DFT results

r²SCAN predicts that Ge at the Σ3 (111)[1-10] symmetric tilt grain boundary in bcc Mo (substituting on the most compressed Mo site, one solute atom per 0.69 nm²) (remark: this method missed its lab check) has a segregation energy relative to a substitutional site in bulk Mo (negative = favorable segregation) of -0.90 eV.
r²SCAN predicts that interfacial S in the Mo(110)/Si3N4(0001) coincidence interface (beta polymorph of Si3N4) (most stable interstitial site, one solute atom per 1.05 nm², matched at 15:2 surface cells, rotated by 19.5°, Si3N4 strained by 3.6% and 1.5%) (remark: not checked against measurements; an idealized interface, with no sites tried inside the Si3N4) has a segregation energy relative to a substitutional site in bulk Mo (negative = favorable segregation) of -2.01 eV.
r²SCAN predicts that interfacial Ru in the Mo(110)/Ti-TiN(111) coincidence interface (Ti-terminated TiN) (one solute atom per 0.98 nm², matched at 14:13 surface cells, rotated by 0.8°, TiN strained by 0.2% and -2.7%) (remark: not checked against measurements; an idealized interface, with no sites tried inside the TiN) has a lowest segregation energy, referenced to a substitutional site in bulk Mo (negative values favour segregation) of -0.63 eV.
r²SCAN predicts that Cu at the coincidence interface of Mo(110) with Ta-terminated WC-type TaN(0001) (substituting on the most open Mo site, one solute atom per 1.05 nm², matched at 15:14 surface cells, rotated by 0.4°, TaN strained by 1.4% and -0.7%) (remark: not checked against measurements; an idealized interface, with no sites tried inside the TaN) has a segregation energy relative to a substitutional site in bulk Mo (negative = favorable segregation) of -0.06 eV.